When NaSr<sub>2</sub>AcTe<sub>2</sub>Se<sub>2</sub> (P2/m) (+2% axial strain in the [010] direction) is calculated with DD-r2SCANH, the theoretical energy gap is 2.7 eV.